crystal; system; method; remark; total spin moment in charge state -2 [Bohr magnetons]; shortest Hf–Hf internuclear distance across the vacancy with defect charge q = -2 [Å]
an O vacancy near the interface of monoclinic HfO2(001) on amorphous SiO2; 1.5 Å into the monoclinic HfO2 from interface 1, at a site bonded to 3 Hf; HSE06; one site in one model; 0.00; 3.34